- YTa2CrC4 [Cmcm]: r2SCAN field gradient Vzz (Y) 8.34 ×10²¹ V/m², field gradient's asymmetry (Y) 0.45, field gradient Vzz (Ta) 2.85 ×10²¹ V/m², field gradient's asymmetry (Ta) 0.36, quadrupole coupling size (Ta) 219 MHz, highest NQR line (Ta) 46.2 MHz
- ScNi2Ge3 [I4/mmm]: r2SCAN absorption of a small sphere in water (400 to 700 nm) 15 μm²/μm³, absorption of a small sphere in water (700 to 1350 nm) 6.1 μm²/μm³